Calculated properties

Within optB88-vdW//rev-vdW-DF2, SiI2 adsorbed on the Si-terminated C54-TiSi2(111) surface precovered with 17.6 Si atoms/nm² (surface cell area 1.36 nm²) (remark: the same calculation in rev-vdW-DF2 missed its lab check on clean surfaces; the surface itself rearranges; the layer rearranges into a lower form than its reference; the layer has a lower arrangement that the search missed; the search may have missed a lower arrangement of the layer) is found to have an adsorption energy (negative if bound) of -3.33 eV.

Within LAK on r2SCAN geometries, an O atom (bonded to 2 In and 1 Zn; 2.92 Å from the defect) at interstitial H (charge -1; as a hydroxyl; nearest metals Zn at 2.5 Å, In at 2.7 Å, In at 2.9 Å, Zn at 3.0 Å and In at 3.4 Å) in low-density amorphous InGaZnO4 (5.24 g/cm³) (remark: such values missed their lab check; a learned potential made the glass; the structure isn't a minimum in HSE06; it may ionize in a larger cell; metals trap two of the electrons, and in HSE06 such forms are almost never as stable as charge +1) is found to have a quadrupole coupling C_Q of ¹⁷O of 4.43 MHz.

the gas-phase dissociation StBu → tBu + S (parent molecule: tert-butanethiyl radical) was studied in PBE0-D3(BJ)//ωB97X-D3(BJ) (remark: not checked against measurements), where its bond dissociation energy at 0 K equals 2.89 eV.

an isolated pair of neutral As and Te atoms (lowest electronic state found, relative to the separate atoms) was studied in scalar-relativistic CCSD(T) (remark: not checked against measurements), where its interaction energy (1.4 Å apart) equals 36.02 eV, its interaction energy (1.5 Å apart) equals 23.02 eV, its interaction energy (1.6 Å apart) equals 14.04 eV, its interaction energy (1.8 Å apart) equals 3.702 eV, its interaction energy (2 Å apart) equals -0.802 eV and its interaction energy (2.2 Å apart) equals -2.419 eV.